[DFT (LDA)] LiZn (Fd-3m), (001) surface, 8.9 Å film: surface energy = 1.06 J/m2
[DFT-PBE] Sc4InN5 (R-3m): lattice constant a = 3.226 Å, lattice constant c = 39.21 Å
[rev-vdW-DF2] 3R-WS2, 2D sheet, number of layers: 3: cleavage energy = 0.38 J/m2
[DFT-PBEsol] β-SbO2 (C2/c), (110) facet, 10.1 Å thin film: work function = 5.86 eV
[MACE-MPA-0 (machine-learned potential)] P2O5 (Fdd2), neutral O vacancy (site 3 of 3), 42-atom cell, P-rich: defect formation energy = 1.96 eV
[DFT-PBEsol] trigonal Ca2AsCl (P3m1), Ag incorporated on the Ca sublattice (6-fold site), biaxially strained by +1.5% in the ordered crystal's own (0001) plane, 1 out of 18: largest spin moment on one atom = 0.075 μB
[SevenNet-0 (machine-learned potential)] monoclinic InGa3AsPSb2 (Cm): energy of formation = -0.20 eV/atom
[DFT-PBE] orthorhombic MoP2 (Cmc2_1), (100) facet, 9.4 Å thin film: work function = 4.38 eV
[PET-OMAD-S (machine-learned potential)] rhombohedral GaAlAsSb (R3m), (11-20) facet, 8.5 Å thin film: surface energy = 0.54 J/m2
[DFT (r2SCAN)] PdNiGeSi (Pmn21), As substituting for Si, 1 in 8: substitution energy = 0.61 eV
[DFT (r2SCAN)] hexagonal close-packed Ag, (10-10) facet, 12.4 Å thin film (remark: doubtful): density of states within about 0.2 eV of the Fermi level = 0.281 states/eV per atom
[DFT-PBEsol] TiNbO4 (Cmmm): net moment = 0.05 μB/atom